DFT (PBEsol) predicts that a (110) slab of FeCoGaSi (No. 216) (t_film = 3.9 Å) has a mean distance to the nearest neighbour of 2.386 Å, a distance between the film's outermost nuclei of 2.733 Å and a shortest distance between two atoms of 2.334 Å.
DFT (r2SCAN) predicts that a (100) slab of VW3N4 (No. 44) (t_film = 7.1 Å) has a mean distance to the nearest neighbour of 2.077 Å, a distance between the film's outermost nuclei of 5.499 Å and a shortest distance between two atoms of 2.018 Å.
DFT (r2SCAN) predicts that a (111) slab of CaTl3 (No. 221) (t_film = 22.0 Å) has a mean distance to the nearest neighbour of 3.356 Å, a distance between the film's outermost nuclei of 19.64 Å and a shortest distance between two atoms of 3.313 Å.
hybrid DFT (HSE06) predicts that a (110) slab of Al2CS (No. 122) (t_film = 5.3 Å) has a mean distance to the nearest neighbour of 1.966 Å, a distance between the film's outermost nuclei of 4.155 Å and a shortest distance between two atoms of 1.835 Å.
DFT (r2SCAN) predicts that the (010) surface of ZrTa2C3 (C2/c) (9.6 Å film) has a mean distance to the nearest neighbour of 2.167 Å, a distance between the film's outermost nuclei of 8.040 Å and a shortest distance between two atoms of 2.078 Å.
DFT (PBEsol) gives a (010) slab of CaAgSb (No. 62) (t_film = 6.8 Å) a mean distance to the nearest neighbour of 2.891 Å, a distance between the film's outermost nuclei of 5.129 Å and a shortest distance between two atoms of 2.766 Å.
DFT (PBEsol) predicts that a (10-10) slab of Sc2GeSe (No. 166) (t_film = 4.4 Å) has a mean distance to the nearest neighbour of 2.651 Å, a distance between the film's outermost nuclei of 3.147 Å and a shortest distance between two atoms of 2.532 Å.
r2SCAN+D3(BJ) gives a sheet of V2Se3 (No. 12) (2 ML) a mean distance to the nearest neighbour of 2.458 Å, a height between the outermost atoms of 10.94 Å and a mean spacing of the layers of 6.509 Å.
DFT (PBEsol) predicts that a (0001) film of Ge3N4 (ca. 8 Å thick, outermost nitrogen exchanged for phosphorus) has a mean distance to the nearest neighbour of 1.839 Å, a height between the outermost atoms of 8.644 Å and a distance from a replaced site to the nearest atom of the rest of the film of 2.344 Å.
DFT (PBEsol) gives a (10-10) film of Sr6RhSb2 (about 8 Å thick (on the ordered crystal's own axes), with Na for the outermost Sr) a mean distance to the nearest neighbour of 3.036 Å, a height between the outermost atoms of 6.925 Å and a distance from a replaced site to the nearest atom of the rest of the film of 2.922 Å.
DFT (PBEsol) predicts that the (0001) surface of trigonal Te (P3121) (11.9 Å film) has a mean distance to the nearest neighbour of 3.042 Å, a distance between the film's outermost nuclei of 9.493 Å and a shortest distance between two atoms of 3.041 Å.
DFT (r2SCAN) gives a (100) slab of CuHg2BS4 (No. 82) (t_film = 8.2 Å) a mean distance to the nearest neighbour of 2.109 Å, a distance between the film's outermost nuclei of 8.899 Å and a shortest distance between two atoms of 1.876 Å.
DFT (PBEsol) predicts that the (110) surface of Cr2Rh3Zn (P4/mmm) (8.5 Å film) has a mean distance to the nearest neighbour of 2.512 Å, a distance between the film's outermost nuclei of 6.808 Å and a shortest distance between two atoms of 2.462 Å.
DFT (r2SCAN) predicts that a (11-20) slab of TaWC2 (No. 187) (t_film = 7.4 Å) has a mean distance to the nearest neighbour of 2.116 Å, a distance between the film's outermost nuclei of 5.848 Å and a shortest distance between two atoms of 2.008 Å.
DFT (r2SCAN) gives a (001) slab of CaAg3Ga3 (No. 11) (t_film = 8.9 Å) a mean distance to the nearest neighbour of 2.727 Å, a distance between the film's outermost nuclei of 7.655 Å and a shortest distance between two atoms of 2.591 Å.
DFT (r2SCAN) gives a (11-20) slab of BaAgZn2 (No. 160) (t_film = 11.2 Å) a mean distance to the nearest neighbour of 2.792 Å, a distance between the film's outermost nuclei of 9.543 Å and a shortest distance between two atoms of 2.558 Å.
hybrid DFT (HSE06) predicts that a (010) slab of RbCaBrI2 (No. 11) (t_film = 9.2 Å) has a mean distance to the nearest neighbour of 3.048 Å, a distance between the film's outermost nuclei of 9.049 Å and a shortest distance between two atoms of 2.742 Å.
DFT (r2SCAN) predicts that the (110) surface of ZrRuRhGa (F-43m) (4.4 Å film) has a mean distance to the nearest neighbour of 2.576 Å, a distance between the film's outermost nuclei of 2.389 Å and a shortest distance between two atoms of 2.542 Å.
DFT (r2SCAN) gives the (11-20) surface of Y2PtTe (R-3m) (10.2 Å film) a mean distance to the nearest neighbour of 2.830 Å, a distance between the film's outermost nuclei of 8.796 Å and a shortest distance between two atoms of 2.668 Å.
DFT (r2SCAN) predicts that a (010) slab of TiNbAl6 (No. 12) (t_film = 3.8 Å) has a mean distance to the nearest neighbour of 2.646 Å, a distance between the film's outermost nuclei of 2.135 Å and a shortest distance between two atoms of 2.592 Å.
DFT (PBEsol) gives a (110) slab of CsFe2Se3 (No. 63) (t_film = 22.1 Å) a mean distance to the nearest neighbour of 2.454 Å, a distance between the film's outermost nuclei of 20.40 Å and a shortest distance between two atoms of 2.228 Å.
hybrid DFT (HSE06) predicts that a (100) slab of GaAlAsSb (No. 25) (t_film = 6.3 Å) has a mean distance to the nearest neighbour of 2.526 Å, a distance between the film's outermost nuclei of 4.878 Å and a shortest distance between two atoms of 2.450 Å.
DFT (r2SCAN) predicts that the (11-20) surface of RuRh2Pd (R-3m) (8.0 Å film) has a mean distance to the nearest neighbour of 2.579 Å, a distance between the film's outermost nuclei of 6.827 Å and a shortest distance between two atoms of 2.499 Å.
DFT (r2SCAN) predicts that a (110) slab of ZrTiCoPd (No. 99) (t_film = 4.2 Å) has a mean distance to the nearest neighbour of 2.446 Å, a distance between the film's outermost nuclei of 2.339 Å and a shortest distance between two atoms of 2.284 Å.